* alpha-quartz germanium oxide [No. 152], phosphorus incorporated on the germanium sublattice, 1/9 substitution: r2SCAN+rVV10 substitution energy 0.29 eV
* intermetallic Ti₄Pd₄Au₃ [No. 139]: PET-OMat-S (machine-learned potential) shear modulus (Hill average) 44.80 GPa, Young's modulus (Hill average) 122.5 GPa, elastic constant C11 182.1 GPa, elastic constant C12 164.9 GPa, elastic constant C13 108.4 GPa, elastic constant C33 251.1 GPa
* Cu2GeSe3 [Cmc21], (100) surface, 11.7 Å film: r2SCAN+SOC (remark: doubtful: it includes the strain energy of another functional's geometry) surface energy 0.25 J/m2
* In5Ga3Te4Se4 [Cm]: rVV10 (remark: without LO-TO splitting) top optical phonon 227 cm-1
* intermetallic CaMg₈Y₃ [No. 156], neutral yttrium monovacancy (next to 12 Mg and 4 Y), 36-atom host supercell: r2SCAN+rVV10 density of states within about 0.4 eV of the Fermi level 0.833 states/eV per atom
* intermetallic Pt₅Cu₃ [No. 1], neutral platinum monovacancy (site 4 of 5), supercell of 24 atoms, under copper-rich conditions: HSE06 (remark: doubtful: it includes the strain energy of another functional's geometry) defect formation energy 1.27 eV
* intermetallic Ta₂NiAl₃ [No. 166], silicon incorporated on the aluminum sublattice, 1/12 substitution: optPBE-vdW substitution energy -0.20 eV
* intermetallic Fe₁₄CoPt [No. 221], neutral cobalt-on-iron antisite defect (site 1 of 3), 32-atom host supercell: r2SCAN+rVV10 density of states within about 0.4 eV of the Fermi level 0.537 states/eV per atom, spin polarisation near the Fermi level -49.75 %, net spin moment of the cell 79.22 μB, largest spin moment on one atom 2.925 μB
* intermetallic BaZn₂InSn, (100)-cut slab, roughly 9 angstroms thick, using the ordered phase's crystallographic axes, outermost indium atoms replaced by gallium: PBEsol density of states within about 0.2 eV of the Fermi level 0.381 states/eV per atom
* intermetallic HfPtNi₄ [No. 216], cobalt incorporated on the platinum sublattice, 1/4 substitution: PBEsol+DMFT largest lasting moment of a d shell in the paramagnet 1.614 μB, largest instantaneous moment of a d shell 1.853 μB
* V3Si5Ge [C2]: r²SCAN mean distance from Si to its 10 nearest neighbours 2.581 Å, mean distance from Ge to its 10 nearest neighbours 2.595 Å
* lanthanum cobalt carbide LaCoC₂ [No. 9], (010) surface, film thickness 8.1 Å: r2SCAN+rVV10 (remark: doubtful: the gap is so narrow that the bands may be crossed or inverted) calculated band gap 0.03 eV
* intermetallic Mg₃Y₃CuZn₂ [No. 189]: r2SCAN-L density of states within about 0.2 eV of the Fermi level 0.826 states/eV per atom
* intermetallic Zr₂TaRh [No. 123], hafnium incorporated on the tantalum sublattice, 1/8 substitution: BEEF-vdW (remark: doubtful: it includes the strain energy of another functional's geometry) substitution energy -0.10 eV
* barium strontium bismuth oxide Ba₃SrBi₄O₁₀ [No. 26]: MACE-MPA-0 (machine-learned potential) energy of formation -2.09 eV/atom
* silicon(IV) oxide [No. 19], platinum incorporated on the silicon sublattice (site 1 of 2), dopant: Pt, 12.5%: PBEsol net spin moment of the cell 2 μB, largest spin moment on one atom 0.746 μB